Computed values

- Ru2N (R-3m), (11-20) surface, 6.8 Å film: PBEsol surface energy 2.2 J/m2
- TiSi (Cmmm), (100) surface, 14.5 Å film: SevenNet-l3i5 (machine-learned potential) surface energy 1.4 J/m2
- ordered In0.5Ga0.5N (R-3m), (10-10) face, 3.7 Å thick: SevenNet-0 (machine-learned potential) surface energy 1.3 J/m2
- wurtzite zinc monosulfide (P6_3mc), (10-10) face, 13.1 Å thick: PET-OMat-S (machine-learned potential) surface energy 0.4 J/m2
- CeCo2Si2 (I4/mmm), (100) surface, 5.8 Å film: PBE (remark: doubtful: it includes the strain energy of another functional's geometry) surface energy 1.9 J/m2
- L10 iron platinum, (1 1 0) face, 11.4 Å thick: LDA (remark: doubtful: it includes the strain energy of another functional's geometry) surface energy 2.8 J/m2
- MnCo2 (P-3m1), (0001) face, 17.8 Å thick: PBE (remark: doubtful: it includes the strain energy of another functional's geometry) surface energy 2.2 J/m2
- CaHCl (calcium hydride chloride) (P6_3/mmc), (11-20) face, 5.8 Å thick: PBE+D3(BJ) (remark: doubtful: it includes the strain energy of another functional's geometry) surface energy 0.8 J/m2
- MoN (molybdenum mononitride) (P6_3/mmc), (10-10) face, 4.9 Å thick: PBEsol surface energy 2.2 J/m2
- S-phase MgCuAl2, (0 0 1) face, 7.1 Å thick: PW91 (remark: doubtful: it includes the strain energy of another functional's geometry) surface energy 1.3 J/m2
- ordered Ba0.5Sr0.5 (Cmmm), (0 1 0) face, 6.7 Å thick: MACE-MPA-0 (machine-learned potential) surface energy 0.2 J/m2
- Sc2CO (P-6m2), (11-20) face, 3.8 Å thick: MACE-MPA-0 (machine-learned potential) surface energy 1.3 J/m2
- ordered In0.5Ga0.5P (P3m1), (11-20) face, 4.0 Å thick: PBE surface energy 0.4 J/m2
- rock-salt lead monoselenide (Fm-3m), (0 0 1) face, 18.6 Å thick: MACE-MPA-0 (machine-learned potential) surface energy 0.2 J/m2
- C14 ScMn2 (P63/mmc), (10-10) surface, 12.6 Å film: r²SCAN (remark: doubtful: it includes the strain energy of another functional's geometry) surface energy 2.0 J/m2
- ScGa (Pm-3m), (1 1 0) face, 9.5 Å thick: PET-MAD-S 1.6 (machine-learned potential) surface energy 1.2 J/m2
- Ga4P2AsSb (R3m), (11-20) surface, 10.2 Å film: MACE-MPA-0 (machine-learned potential) surface energy 0.5 J/m2
- B27-titanium monoboride, (0 0 1) face, 6.7 Å thick: SevenNet-l3i5 (machine-learned potential) surface energy 3.0 J/m2
- cubic aluminium arsenide, (1 1 0) face, 8.1 Å thick: PW91 (remark: doubtful: it includes the strain energy of another functional's geometry) surface energy 0.7 J/m2
- ordered In0.75Ga0.25As (Cm), (0 1 0) face, 4.2 Å thick: PBEsol surface energy 0.5 J/m2
- ZnGeN2 (zinc germanium dinitride) (R-3m), (10-10) face, 4.3 Å thick: PBE surface energy 1.1 J/m2
- MnP-type molybdenum monoarsenide, (1 0 0) face, 12.1 Å thick: PBE surface energy 2.0 J/m2
- MnP-type palladium monosilicide (Pnma), (0 1 0) face, 6.9 Å thick: PBE surface energy 1.3 J/m2
- Mn3Sn (P63/mmc), (0001) surface, 8.6 Å film: optB86b-vdW (remark: doubtful: it includes the strain energy of another functional's geometry) surface energy 1.9 J/m2
- rutile (titanium(IV) oxide), (1 0 0) face, 4.6 Å thick: PBE surface energy 0.6 J/m2 [measured: TiO2 (rutile, P42/mnm): mean surface energy 2.2 J/m² (anhydrous surface)]
- CoB (cobalt monoboride) (Pnma), (1 0 0) face, 10.2 Å thick: LDA (remark: doubtful: it includes the strain energy of another functional's geometry) surface energy 4.0 J/m2
- RuRhO4 (P2_1/c), (0 0 1) face, 7.7 Å thick: MACE-MPA-0 (machine-learned potential) surface energy 1.3 J/m2
- B2 ScRu, (1 1 0) face, 9.1 Å thick: PBEsol (remark: doubtful: it includes the strain energy of another functional's geometry) surface energy 2.2 J/m2
- MoP (molybdenum monophosphide) (P-6m2), (11-20) face, 9.6 Å thick: CHGNet 0.3.0 (machine-learned potential) surface energy 1.1 J/m2
- chalcopyrite zinc germanium diphosphide, (1 1 0) face, 5.8 Å thick: SevenNet-0 (machine-learned potential) surface energy 0.6 J/m2
- K2PbSiTe4 (C2/m), (010) surface, 8.4 Å film: WC (remark: doubtful: it includes the strain energy of another functional's geometry) surface energy 0.1 J/m2
- AuAg3 (P63/mmc), (0001) surface, 9.6 Å film: EAM (force field) surface energy 0.9 J/m2